Calculated properties

With r2SCAN+rVV10, we obtain for C10H9CuN3O6PV [P-1] an energy above hull of 196 meV/atom, a cohesive energy of 5.22 eV/atom and a density of 2.22 g/cm³. With r²SCAN, we obtain for LiSr3NbO6 [R-3c] a quadrupole coupling size (Sr) of 31.0 MHz, a highest NQR line (Sr) of 4.91 MHz, a field gradient Vzz (Nb) of -0.94 ×10²¹ V/m², a field gradient's asymmetry (Nb) of 0.00, a quadrupole coupling size (Nb) of 7.28 MHz and a highest NQR line (Nb) of 1.21 MHz. Calculations on VO2F [Pnma] with r2SCAN+rVV10 yield a mean Bader basin volume (V) of 6.7 Å³, a mean Bader basin volume (O) of 13.1 Å³ and a mean Bader basin volume (F) of 14.0 Å³. Calculations on Y2MgAl2 [Cmmm] with r²SCAN yield a formation energy of -0.4 eV/atom. Calculations on Cs2TlP [Imm2] with r2SCAN+rVV10 yield a field gradient Vzz (Cs) of -13.7 ×10²¹ V/m², a field gradient's asymmetry (Cs) of 0.03, a quadrupole coupling size (Cs) of 1.13 MHz, a highest NQR line (Cs) of 0.243 MHz, a field gradient Vzz (Tl) of 68.5 ×10²¹ V/m² and a field gradient's asymmetry (Tl) of 0.25. Calculations on C14H15ClCuN2O7 [P-1] with r2SCAN+rVV10 yield an electrons per atom (filled shells, N 2p) of 3.6, a band centre from the valence band top (filled shells, N 2p) of -5.21 eV, an electrons per atom (filled shells, H 1s) of 0.6, a band centre from the valence band top (filled shells, H 1s) of -6.17 eV, an electrons per atom (filled shells, Cu 3d) of 9.3 and a band centre from the valence band top (filled shells, Cu 3d) of -1.97 eV. Calculations on the 119Sn Mössbauer effect in YbHgSn [P6_3mc] with r²SCAN yield an isomer shift against CaSnO3 or SnO2 (Sn) of 1.90 mm/s, a quadrupole splitting (Sn) of -0.23 mm/s, a field gradient Vzz (Sn) of 2.76 ×10²¹ V/m² and a field gradient's asymmetry (Sn) of 0.00. With r²SCAN, we obtain for Rb2AcNpO6 [Fm-3m] a highest NQR line (O) of 0.548 MHz. With r²SCAN, we obtain for GdNiAl4 [Cmcm] a field gradient Vzz (Gd) of 10.1 ×10²¹ V/m², a field gradient's asymmetry (Gd) of 0.23, a quadrupole coupling size (Gd) of 310 MHz, a highest NQR line (Gd) of 156 MHz, a field gradient Vzz (Ni) of -1.75 ×10²¹ V/m² and a field gradient's asymmetry (Ni) of 0.95. With r²SCAN, we obtain for Sr3Au4 [R-3] a resistivity times mean free path along worst axis of 28.5 ×10⁻¹⁶ Ω m². With r2SCAN+rVV10, we obtain for TlTmTe2 [R-3m] an electrons per atom (filled shells, Tl 6s) of 1.9, a band centre from the valence band top (filled shells, Tl 6s) of -5.57 eV, an electrons per atom (filled shells, Tl 6p) of 1.0, an electrons per atom (filled shells, Tm 5d) of 1.9, an electrons per atom (filled shells, Te 5s) of 1.7 and a band centre from the valence band top (filled shells, Te 5s) of -11.42 eV. With r²SCAN, we obtain for Hf4MnIn [C2/c] a nearest neighbours (Hf–Mn) of 2.66 Å and a nearest neighbours (Hf–In) of 2.98 Å. With r²SCAN, we obtain for NaLiB4O7 [Fdd2] an electrons per atom (filled shells, B 2p) of 1.1, a band centre from the valence band top (filled shells, B 2p) of -5.04 eV, an electrons per atom (filled shells, O 2p) of 4.9 and a band centre from the valence band top (filled shells, O 2p) of -3.00 eV. Calculations on Ti4Pd5Zn [P4/mmm] with r²SCAN yield a field gradient Vzz (Zn) of -0.80 ×10²¹ V/m², a field gradient's asymmetry (Zn) of 0.00, a quadrupole coupling size (Zn) of 2.37 MHz and a highest NQR line (Zn) of 0.712 MHz. Calculations on Ca4Pd3Pt [P4/mmm] with r²SCAN yield a volume of 21 Å³/atom. Calculations on Remeika phase Ca3Ir4Sn13 with r²SCAN yield a nearest neighbours (Ir–Sn) of 2.67 Å, a nearest neighbours (Sn–Sn) of 2.97 Å and a nearest neighbours (Ca–Sn) of 3.43 Å.